[DFT-PBEsol] K2RbBiF6 (space group R3), +1% biaxial strain in the (11-20) plane: energy difference ΔE with respect to the unstrained lattice = 0.419 meV atom⁻¹, mean in-plane stress σ_∥ (positive = tensile) = 0.319 GPa
[DFT-PBEsol] monoclinic Ba1 Ca3 Cl4 Si2 Sr2 (space group C2, #5) (remark: doubtful: it relaxed to a cell whose proportions differ from the given one's by over 8%): transverse elastic wave velocity in the polycrystal = 2.278 km s⁻¹, Debye temperature from elastic constants = 246.3 K
[PBEsol+D3(BJ)] trigonal Ba1 I1 Lu1 O6 (space group P312, #149), (0001) plane strained biaxially by +3%: energy difference ΔE with respect to the unstrained lattice = 17.93 meV atom⁻¹, mean in-plane stress σ_∥ (positive = tensile) = 5.952 GPa
[WC] tetragonal Hf1 Ni1 Pt2 (space group P4/mmm, #123): DOS near E_F (about ±0.4 eV) = 0.286 states/eV per atom
[DFT-PBEsol] 2H-ScCuO2 (space group P63/mmc), -1% uniaxial strain along [0001]: static relative permittivity = 13.5
[DFT-PBEsol] RbLiZnO2 (space group C2/m): formation energy per atom = -1.55 eV/atom
[AM05+U+SOC] Ce2AuZnSi2 (space group P-6m2): net magnetization = 0.15 μB per atom
[DFT (LDA)] La2W4PbSiGe2C2 (space group I4mm) (remark: doubtful: it includes the strain energy of another functional's geometry): formation energy per atom = -0.24 eV/atom